Calculated properties

Be impurity in Os (#194) was studied in PBEsol on r2SCAN geometries (remark: the same calculation in r2SCAN missed its lab check on differences between solutes), where its equilibrium vacancy-mechanism diffusion activation energy Q, measured from its lowest-energy site equals 5.68 eV.
Be impurity in Re (#194) was studied in DFT-r2SCAN (remark: this method missed its lab check on differences between solutes), where its equilibrium vacancy-mechanism diffusion activation energy Q, measured from its lowest-energy site equals 4.64 eV.
Dissolved Sn in Hf (P63/mmc) was studied in PBEsol on r2SCAN geometries (remark: the same calculation in r2SCAN missed its lab check on differences between solutes), where its equilibrium vacancy-mechanism diffusion activation energy Q, measured from its lowest-energy site equals 3.17 eV.
Dissolved Ca in Ru (P63/mmc) was studied in PBEsol on r2SCAN geometries (remark: the same calculation in r2SCAN missed its lab check on differences between solutes), where its equilibrium vacancy-mechanism diffusion activation energy Q, measured from its lowest-energy site equals 4.56 eV.
K impurity in Nb (#229) was studied in RPBE on r2SCAN geometries (remark: the same calculation in r2SCAN missed its lab check on differences between solutes), where its equilibrium vacancy-mechanism diffusion activation energy Q, measured from its lowest-energy site equals 2.49 eV.
Ir impurity in Al (#225) was studied in DFT-r2SCAN (remark: this method missed its lab check on differences between solutes), where its equilibrium vacancy-mechanism diffusion activation energy Q, measured from its lowest-energy site equals 2.45 eV.
Li impurity in W (#223) was studied in PBEsol on r2SCAN geometries (remark: the same calculation in r2SCAN missed its lab check on differences between solutes), where its equilibrium vacancy-mechanism diffusion activation energy Q, measured from its lowest-energy site equals 6.04 eV.
Within PBEsol on r2SCAN geometries, Be impurity in Mo (#229) (remark: the same calculation in r2SCAN missed its lab check on differences between solutes) is found to have an equilibrium vacancy-mechanism diffusion activation energy Q, measured from its lowest-energy site of 4.21 eV.